Calculated properties

Task: estimate the DFT-HSE06 result for KTlSe2 (potassium thallium selenide) [No. 140].
Answer: elastic stiffness coefficient c44 6.96 GPa, VRH Poisson's ratio 0.265, polycrystalline P-wave velocity 2.481 km/s, isotropic aggregate VS 1.403 km/s and Debye temperature from elastic constants 149.4 K

Q: What does PET-OMAD-S (machine-learned potential) give for In5CP4 [I4/m]?
A: The elastic stiffness coefficient c44 is 24.59 GPa, the highest Gamma-point phonon wavenumber of the calculated cell is 400.3 1/cm, the VRH Poisson's ratio is 0.306, the polycrystalline P-wave velocity is 4.595 km/s, the isotropic aggregate VS is 2.429 km/s and the Debye temperature from elastic constants is 303.1 K.

Task: estimate the MACE-MPA-0 (machine-learned potential) result for ordered InAs0.8Sb0.2 [No. 82].
Answer: elastic stiffness coefficient c44 27.56 GPa, VRH Poisson's ratio 0.327, HV (empirical estimate) 2.809 GPa, polycrystalline P-wave velocity 3.682 km/s, isotropic aggregate VS 1.865 km/s and Debye temperature from elastic constants 198.3 K

Task: estimate the SevenNet-0 (machine-learned potential) result for LaPt3B (lanthanum platinum boride) [No. 99].
Answer: elastic stiffness coefficient c44 28.09 GPa and VRH Poisson's ratio 0.399

Task: estimate the DFT-PBEsol result for MgFe3C (magnesium iron carbide) [No. 221].
Answer: elastic stiffness coefficient c44 93.46 GPa, largest local spin magnetic moment μ_spin 1.425 Bohr magnetons, VRH Poisson's ratio 0.273, polycrystalline P-wave velocity 7.635 km/s, isotropic aggregate VS 4.270 km/s and Debye temperature from elastic constants 640.6 K

Task: estimate the SevenNet-l3i5+D3(BJ) (machine-learned potential) result for TiP2O6F2 [No. 147].
Answer: elastic stiffness coefficient c44 18.42 GPa and VRH Poisson's ratio 0.143

Task: estimate the MACE-MPA-0 (machine-learned potential) result for K2MgSnS4 (potassium magnesium tin sulfide) [No. 121].
Answer: elastic stiffness coefficient c44 9.12 GPa, highest Gamma-point phonon wavenumber of the calculated cell 341.8 1/cm, VRH Poisson's ratio 0.268, polycrystalline P-wave velocity 4.011 km/s, isotropic aggregate VS 2.257 km/s and Debye temperature from elastic constants 251.6 K

Q: What does PET-OMat-S (machine-learned potential) give for RbCaVCl6 (rubidium calcium vanadium chloride) [No. 149]?
A: The elastic stiffness coefficient c44 is 5.96 GPa, the VRH Poisson's ratio is 0.322, the polycrystalline P-wave velocity is 3.143 km/s, the isotropic aggregate VS is 1.609 km/s and the Debye temperature from elastic constants is 168.9 K.

Q: What does PET-MAD-S 1.6 (machine-learned potential) give for RaSr2S3 (radium strontium sulfide) [No. 164]?
A: The elastic stiffness coefficient c44 is 38.22 GPa, the VRH Poisson's ratio is 0.258, the polycrystalline P-wave velocity is 4.465 km/s, the isotropic aggregate VS is 2.549 km/s and the Debye temperature from elastic constants is 270.9 K.

Q: What does DFT-PBEsol give for KNa2Au3As2 (potassium sodium gold arsenide) [No. 166]?
A: The elastic stiffness coefficient c44 is 17.77 GPa, the VRH Poisson's ratio is 0.306, the polycrystalline P-wave velocity is 2.750 km/s, the isotropic aggregate VS is 1.453 km/s and the Debye temperature from elastic constants is 169.1 K.

Task: estimate the DFT-PBEsol result for ZnHfO3 (zinc hafnium oxide) [No. 148].
Answer: elastic stiffness coefficient c44 26.76 GPa, highest Gamma-point phonon wavenumber of the calculated cell 661.5 1/cm, VRH Poisson's ratio 0.389, polycrystalline P-wave velocity 5.154 km/s, isotropic aggregate VS 2.197 km/s and Debye temperature from elastic constants 328.4 K

Q: What does MACE-MPA-0 (machine-learned potential) give for intermetallic Ir2CoAl [No. 156]?
A: The elastic stiffness coefficient c44 is 87.20 GPa, the VRH Poisson's ratio is 0.305, the polycrystalline P-wave velocity is 4.924 km/s, the isotropic aggregate VS is 2.610 km/s and the Debye temperature from elastic constants is 364.4 K.

Q: What does DFT-PBEsol give for intermetallic Rh3Ni [No. 221]?
A: The elastic stiffness coefficient c44 is 178.2 GPa, the largest local spin magnetic moment μ_spin is 0.803 Bohr magnetons, the VRH Poisson's ratio is 0.276, the polycrystalline P-wave velocity is 6.233 km/s, the isotropic aggregate VS is 3.469 km/s and the Debye temperature from elastic constants is 490.5 K.

Task: estimate the MACE-MPA-0 (machine-learned potential) result for intermetallic Fe4Co3 [No. 139].
Answer: elastic stiffness coefficient c44 143.6 GPa, VRH Poisson's ratio 0.283, polycrystalline P-wave velocity 6.604 km/s, isotropic aggregate VS 3.631 km/s and Debye temperature from elastic constants 530.9 K

Q: What does DFT-HSE06 give for Lu2C3N6 [No. 155]?
A: The elastic stiffness coefficient c44 is 29.61 GPa, the VRH Poisson's ratio is 0.359, the polycrystalline P-wave velocity is 5.322 km/s, the isotropic aggregate VS is 2.497 km/s and the Debye temperature from elastic constants is 336.0 K.

Task: estimate the DFT-HSE06 result for scheelite-type ZrGeO4.
Answer: elastic stiffness coefficient c44 80.46 GPa, VRH Poisson's ratio 0.312, polycrystalline P-wave velocity 7.745 km/s, isotropic aggregate VS 4.051 km/s and Debye temperature from elastic constants 618.2 K